We ran TM on Cu₂Si₂S₃O₃ [Pmm2] (remark: doubtful: it includes the strain energy of another functional's geometry) and found that its energy relative to the composition-weighted average of CuSiO₃ and CuSiS₃ in their Pmma forms is 109.7 meV atom⁻¹.